Calculated properties

Formula  Symmetry  Method  Result
CuSi  Pnma  DFT (r2SCAN)  real part of the dielectric function at 633 nm 20; imaginary permittivity ε″ at 633 nm 31
Cr2 Na2 S6 Sn1  #12  DFT (r2SCAN)  max. atomic-sphere spin moment m_s 2.76 μB